formula, symmetry, system, functional, lowest q = 0 optical phonon frequency ν_opt (minus sign if imaginary) [cm^-1]
ordered HgSe0.8Te0.2, I-4m2, +2% strain applied along the [001] axis, MACE-MPA-0 (machine-learned potential), 19.78